(Sc + V)-doped rutile TiO2 (8-f.u. cell, Ti sites substituted with 1 Sc and 1 V), stress-free P1 phase, most stable arrangement tested, ideal rutile frame with a ≤ b, single-domain state at fixed strain and 0 K | r2SCAN+rVV10 with PBEsol's Born charges and ε∞ (remark: this method missed its lab check; the cell is polar, so this may be a frozen ferroelectric's response; undoped rutile TiO2 comes out much too soft) | large-signal ε_r (E ∥ c, ±1 MV/cm) 73.4 | field-induced polarisation along c at 1 MV/cm, stiffer sense 6.38 μC/cm² | stored energy density at 1 MV/cm along c (stiffer field polarity) 3.17 J/cm³ | ΔP_c at 1 MV/cm (E ∥ c, softer sense) 6.44 μC/cm² | W_st at 1 MV/cm (field along the softer of ±c) 3.20 J/cm³
added Ru atom in a-Zn2SiO4, ε_F = E_g/2, referenced to the VBM | r2SCAN+rVV10 on r2SCAN geometries (remark: not checked against measurements; a learned potential made the glass) | lowest-energy charge state 2 e